First-principles data

According to VASP (PBE), Bi in Si(001) under Cl at Δμ = −0.45 eV has a γ of 0.808 J/m2, a chemical potential at which the surface clears of -0.867 eV, an average surface stress σ_s of 0.196 N/m, a distance to the nearest phase boundary of 0.42 eV and a ΔE_seg of -2.19 eV.